First-principles data

r²SCAN + SOC run on VNbO₅ (P4/nmm), n-type carriers finished: maximum S²σ/τ at room temperature = 12 ×10¹⁰ W/(m K² s), maximum S²σ/τ at 600 K = 27 ×10¹⁰ W/(m K² s), maximum S²σ/τ at 900 K = 40 ×10¹⁰ W/(m K² s)
HSE06 + SOC run on Sn₄SeS₃ (Pm), n-type carriers finished: maximum S²σ/τ at room temperature = 12 ×10¹⁰ W/(m K² s), maximum S²σ/τ at 600 K = 41 ×10¹⁰ W/(m K² s), maximum S²σ/τ at 900 K = 75 ×10¹⁰ W/(m K² s)
HSE06 + SOC run on SrGa2Te4 (I422), holes finished: maximum S²σ/τ at room temperature = 5.6 ×10¹⁰ W/(m K² s), maximum S²σ/τ at 600 K = 17 ×10¹⁰ W/(m K² s), maximum S²σ/τ at 900 K = 30 ×10¹⁰ W/(m K² s)
HSE06 + SOC run on RhMgAgF₆ (P3̄1c), n-type carriers (remark: The electrons are so heavy that they may hop rather than move in bands, which the calculation assumes) finished: maximum S²σ/τ at room temperature = 15 ×10¹⁰ W/(m K² s), maximum S²σ/τ at 600 K = 18 ×10¹⁰ W/(m K² s), maximum S²σ/τ at 900 K = 16 ×10¹⁰ W/(m K² s)